At the DFT-r2SCAN level, an O atom (bonded to 2 In and 1 Zn; to 3 In and 1 Zn without the defect; 2.75 Å from the defect) at an O vacancy holding one H (charge +1; as H on metal; the missing O was bonded to 2 In, 1 Ga and 1 Zn; nearest metals Ga at 1.8 Å, Zn at 2.2 Å, In at 2.6 Å, In at 2.8 Å and Ga at 3.3 Å) in amorphous InGaZnO4 generated with a cooling rate of 270 K/ps (remark: such values missed their lab check; a learned potential made the glass) shows a quadrupole coupling C_Q of ¹⁷O of -3.61 MHz and a field-gradient asymmetry η of 0.06.